Task: estimate the r2SCAN molecular dynamics result for the recoil ejection of Cl from the surface of Si0.5Ge0.5(100)-2×1 passivated with one chlorine atom per dimer atom (kick 25° from the outward normal at a random open azimuth to the Cl atom, which has 1 Cl-Ge bond to the surface and is outermost, 1.22 nm² cell at 0 K, one trajectory after a recoil of 4.577 eV).
Answer: peak restoring force on Cl 2.38 eV/Å, vertical rise Δz of Cl at maximum force 0.61 Å, polar emission angle as the Cl comes clear of the surface 54 °, lateral kinetic energy of the Cl atom as it clears the surface 0.55 eV, kinetic energy in the slab upon escape of the chlorine atom 0.12 eV and maximum atomic displacement in the slab as the Cl atom clears the surface 0.44 Å

Task: estimate the rev-vdW-DF2 result for Sc(acac)3 adsorbed on Al/Sc-terminated Al3Sc(111) precovered with 1.5 acac per nm² (2.03 nm² cell, acac: acetylacetonate).
Answer: Bader charge on the adsorbate (net) -3.18 e, adsorption-induced work function change -0.85 eV and upper end of the adsorbate's harmonic vibrational spectrum 3117 1/cm

Q: What does r2SCAN + T-matrix and Boltzmann transport give for iron incorporated on the gallium sublattice in ZnInGaO4 [R3m] (direction-averaged, ordered cell, neutral charge state with 5 unpaired electrons, n_def = 1×10^20 cm^-3) (remark: this method missed its lab check; leaves out scattering by the defect's spin or reorientation; the real, disordered material conducts heat much less well)?
A: The κph at T = 200 K is 43.2 W/mK, the κph at T = 400 K is 17.1 W/mK and the κph at T = 600 K is 10.7 W/mK.

Q: What does rev-vdW-DF2 give for the conversion of adsorbed CH2NC and adsorbed oxygen into adsorbed CHNC and adsorbed OH on Mo(111) (remark: not checked against measurements)?
A: The reaction energy at infinite separation of the adsorbed species is 0.30 eV.